[GGA-PBE] FeSi-type GaPt, neutral antisite Ga on the Pt sublattice, 32-atom cell: density of states within about 0.4 eV of the Fermi level = 0.207 states/eV per atom
[r²SCAN] CsCl-type SiCo, Pt dopant on a Co site, 1 in 16 (remark: doubtful): density of states within about 0.4 eV of the Fermi level = 0.377 states/eV per atom, spin polarisation near the Fermi level = -43.97 %, net spin moment of the cell = 14.2 μB
[r²SCAN] zinc silicon diarsenide (ZnSiAs₂) (R3m, No. 160), Ga dopant on a Zn site, 14.3% Ga: density of states within about 0.4 eV of the Fermi level = 0.146 states/eV per atom
[LDA] TiHfCuSb₃ (Pmm2, No. 25), neutral antisite Hf on the Ti sublattice, 24-atom cell: density of states within about 0.4 eV of the Fermi level = 0.590 states/eV per atom
[LDA] MoW₂N₃ (P-6m2, No. 187), neutral Mo vacancy, 24-atom cell: density of states within about 0.4 eV of the Fermi level = 0.442 states/eV per atom
[WC] NbTa₂N₃ (Pmc2₁, No. 26), neutral B interstitial defect, 24-atom cell: density of states within about 0.4 eV of the Fermi level = 0.245 states/eV per atom
[r²SCAN] ZrTi₂CN₂ (I4mm, No. 107), S dopant on a N site (next to 2 Ti and 4 Zr), 1 in 10: density of states within about 0.4 eV of the Fermi level = 0.321 states/eV per atom
[GGA-PBE] YLa₃As₄ (I4/mmm, No. 139), Sc dopant on an Y site, 1 in 4: density of states within about 0.4 eV of the Fermi level = 0.143 states/eV per atom
[GGA-PBEsol] rocksalt indium monophosphide (Fm-3m, No. 225) (remark: doubtful): density of states within about 0.4 eV of the Fermi level = 0.490 states/eV per atom
[r²SCAN] titanium(IV) selenide (TiSe₂), atomically thin sheet: density of states within about 0.4 eV of the Fermi level = 0.202 states/eV per atom
[LDA] Ti₅C₂N₃ (I4/mmm, No. 139): density of states within about 0.4 eV of the Fermi level = 0.346 states/eV per atom
[r²SCAN] NiCo₃Si₈ (Cmmm, No. 65), neutral Co vacancy (site 1 of 2), 24-atom cell: density of states within about 0.4 eV of the Fermi level = 0.245 states/eV per atom
[revTPSS] Al₄Sr (I4/mmm, No. 139): density of states within about 0.4 eV of the Fermi level = 0.291 states/eV per atom
[WC] Cu3Ni (Pm-3m), Mn substituting for Cu, 8.33% Mn: density of states within about 0.4 eV of the Fermi level = 0.469 states/eV per atom, spin polarisation near the Fermi level = -2.56 %, net spin moment of the cell = 4.362 μB, largest spin moment on one atom = 3.350 μB
[PW91] ZrTaC2 (P4/mmm): density of states within about 0.4 eV of the Fermi level = 0.264 states/eV per atom
[GGA-PBE] NiCo2S4 (I41/amd), Mg substituting for Co, 1 in 8: density of states within about 0.4 eV of the Fermi level = 0.662 states/eV per atom